Simulation summary

compound, space group, system, method, remark, result
α-quartz SiO2, P3221, "vacancy of Si next to interstitial H, charge -3, C1 symmetry, local vibrational mode: the highest of 3, mainly a stretch of O-H", RPBE at r²SCAN's lattice, "may depend on the cell's size and k-points; rough, as the stretch pulls hard on its neighbours", harmonic vibrational frequency 2181 cm⁻¹
ZnGaInO4, "P2/m, #10", "H–Zn complex (H_i–Zn_Ga), cation-ordered cell, M = 1 μB at charge +1, M = 0 μB at charge 0", HISS + one-dimensional multiphonon theory with HSE06 coupling, "from an extrapolated curve; near or past the s-wave limit, so it only shows fast capture; such values missed their lab check badly, and real capture can be far faster", hole capture cross section by direct multiphonon emission at 300 K for the defect in charge state 0 1.1e-14 cm²